Simulation summary

## a-InGaZnO4 at a low density of 5.53 g/cm³, O atom (bonded to 1 In, 1 Ga and 1 Zn at 1.81 to 2.15 Å), pristine structure from quench run 7
HSE06 on r²SCAN geometries results
remark: such values missed their lab check; a learned potential made the glass; the sign means little, as η is near 1
electric quadrupole coupling constant C_Q of the O-17 nucleus: -4.79 MHz